Ru at the Si site of the Σ9 (221) symmetric tilt grain boundary about [1-10] in fluorite CoSi2 (boundary loaded with 0.79 solute atoms per nm²) was studied in r2SCAN meta-GGA (remark: not checked against measurements), where its minimum E_seg with respect to an equivalent bulk CoSi2 site (negative if bound) equals -1.21 eV.